Calculated properties

- HfRh6Ge3P [P-6m2]: r²SCAN free-carrier plasma frequency 3.05 eV, rms Fermi velocity ⟨v_F²⟩^(1/2) 3.31 ×10⁵ m/s, ρ·λ 18.9 ×10⁻¹⁶ Ω m², minimum unscreened plasma frequency 2.92 eV, maximum plasma energy ħω_p 3.11 eV, electrical resistivity times electron mean free path (ρ·λ) for transport along the best axis 17.8 ×10⁻¹⁶ Ω m²
- MgZrCu2 [P63/mmc]: r²SCAN free-carrier plasma frequency 3.77 eV, rms Fermi velocity ⟨v_F²⟩^(1/2) 4.13 ×10⁵ m/s, ρ·λ 15.5 ×10⁻¹⁶ Ω m², minimum unscreened plasma frequency 3.61 eV, maximum plasma energy ħω_p 4.06 eV, electrical resistivity times electron mean free path (ρ·λ) for transport along the best axis 13.6 ×10⁻¹⁶ Ω m²